DFT results

the L12 NbRh3(110)/monoclinic Cu2GeS3(010) interface was studied in r2SCAN+rVV10, where its shortest distance across the interface equals 2.35 angstrom and its interface dipole barrier equals -0.911 eV.

Im-3m Ta(110) on Cmc21 BaMgF4(010) was studied in r2SCAN+rVV10, where its shortest distance across the interface equals 2.16 angstrom and its interface dipole barrier equals 2.12 eV.

P6/mmm ZrB2(10-11) on P-3m1 La2O3(01-11) was studied in r2SCAN+rVV10, where its shortest distance across the interface equals 1.50 angstrom and its interface dipole barrier equals 1.72 eV.

Within r2SCAN+rVV10, P-62m Pd2Si(11-21) on F-43m CdSe(110) is found to have a shortest distance across the interface of 2.35 angstrom and an interface dipole barrier of 0.251 eV.

the cubic Fe(110)/cubic PbSe(110) interface was studied in r2SCAN+rVV10, where its shortest distance across the interface equals 2.36 angstrom and its interface dipole barrier equals 0.756 eV.

Within r2SCAN+rVV10, the orthorhombic Nb3B4(001)/cubic BP(110) interface is found to have a shortest distance across the interface of 2.23 angstrom and an interface dipole barrier of -1.63 eV.

the hexagonal AuSn(10-11)/tetragonal Sr4P2O(001) interface was studied in r2SCAN+rVV10, where its shortest distance across the interface equals 2.38 angstrom and its interface dipole barrier equals 1.97 eV.

Within r2SCAN+rVV10, the orthorhombic Ta3N5(110)/orthorhombic Bi2SiO5(100) interface is found to have a shortest distance across the interface of 2.03 angstrom and an interface dipole barrier of 0.597 eV.

Within r2SCAN+rVV10, the hexagonal Mg(0001)/cubic ScPdSb(110) interface is found to have a shortest distance across the interface of 2.68 angstrom and an interface dipole barrier of 0.0166 eV.

Within r2SCAN+rVV10, the cubic NiAl(110)/rhombohedral GeTe(11-20) interface is found to have a shortest distance across the interface of 2.35 angstrom and an interface dipole barrier of 0.283 eV.

the fcc Pd(100)/defect chalcopyrite ZnIn2Te4(100) interface was studied in r2SCAN+rVV10, where its shortest distance across the interface equals 2.45 angstrom and its interface dipole barrier equals -0.561 eV.

Within r2SCAN+rVV10, Im-3m W(110) on Pbam Bi2Al4O9(010) is found to have a shortest distance across the interface of 1.79 angstrom and an interface dipole barrier of 0.171 eV.

Within r2SCAN+rVV10, the orthorhombic NiGe(011)/orthorhombic Ag3PS4(110) interface is found to have a shortest distance across the interface of 2.33 angstrom and an interface dipole barrier of -0.112 eV.

Within r2SCAN+rVV10, the tetragonal TiAlN2(001) [rock salt (100)]/InSe(0001) [P-6m2] interface is found to have a shortest distance across the interface of 2.73 angstrom and an interface dipole barrier of -3.08 eV.

Within r2SCAN+rVV10, the rhombohedral Sb2TeSe2(0001)/cubic Ge(111) interface is found to have a shortest distance across the interface of 3.30 angstrom.

the orthorhombic ZrSi(111)/tetragonal BaCu2O2(112) interface was studied in r2SCAN+rVV10, where its shortest distance across the interface equals 1.78 angstrom and its interface dipole barrier equals 0.524 eV.